Simulation summary

Q: What does DFT (PBEsol) give for the band of the Si-O stretch of OH bonded to Si (mixed with the bend of OH bonded to Si; motion of the slab's own bonds; the higher in wavenumber of 2 such; one mode per cell) at the reacting site before the step O-H* + O-SiCl3* → (O)2SiCl2* + HCl (earlier: SiCl4 binds at O-H and loses Cl as HCl) on OH-terminated amorphous SiO$_{2}$ (4.1 OH nm⁻²) (computational cell 1.5 nm² in area) (remark: not checked against measurements; one small patch, and a learned potential made the glass)?
A: The infrared intensity (per cell, field normal to the surface) is 38 km/mol.